Computed values

TiMo$_{7}$ (P4/mmm, #123) was studied in r2SCAN, where its plasma energy ħω_p equals 6.67 eV, its root mean square (RMS) electron velocity on the Fermi surface equals 7.36 ×10⁵ m/s, its resistivity–mean free path product (ρλ) equals 8.82 ×10⁻¹⁶ Ω m², its minimum plasma frequency equals 6.64 eV, its largest principal value of ω$_{p}$ equals 6.69 eV and its resistivity × MFP along the best axis equals 8.71 ×10⁻¹⁶ Ω m².
Within r2SCAN, HfNbBi (C2/m, #12) is found to have a plasma energy ħω_p of 3.42 eV, a root mean square (RMS) electron velocity on the Fermi surface of 3.82 ×10⁵ m/s, a resistivity–mean free path product (ρλ) of 18.6 ×10⁻¹⁶ Ω m², a minimum plasma frequency of 2.07 eV, a largest principal value of ω$_{p}$ of 4.61 eV and a resistivity × MFP along the best axis of 10.6 ×10⁻¹⁶ Ω m².
Mg$_{3}$CoAl$_{3}$Si$_{2}$ (P$\bar{6}$2m, #189) was studied in r2SCAN, where its plasma energy ħω_p equals 4.62 eV, its root mean square (RMS) electron velocity on the Fermi surface equals 7.77 ×10⁵ m/s, its resistivity–mean free path product (ρλ) equals 19.1 ×10⁻¹⁶ Ω m², its minimum plasma frequency equals 2.79 eV, its largest principal value of ω$_{p}$ equals 6.95 eV and its resistivity × MFP along the best axis equals 9.22 ×10⁻¹⁶ Ω m².
Sr$_{4}$Al$_{5}$Si$_{6}$ (Cmc2$_{1}$, #36) was studied in r2SCAN, where its plasma energy ħω_p equals 2.39 eV, its root mean square (RMS) electron velocity on the Fermi surface equals 4.34 ×10⁵ m/s, its resistivity–mean free path product (ρλ) equals 42.4 ×10⁻¹⁶ Ω m², its minimum plasma frequency equals 1.49 eV, its largest principal value of ω$_{p}$ equals 3.52 eV and its resistivity × MFP along the best axis equals 22.9 ×10⁻¹⁶ Ω m².